DFT results

[r2SCAN+D3(BJ)-ATM+SOC] C₆Ti₃V₂Zr (space group C2/m): mean density of states in a window of roughly ±0.4 eV centred on E_F = 0.347 states/eV per atom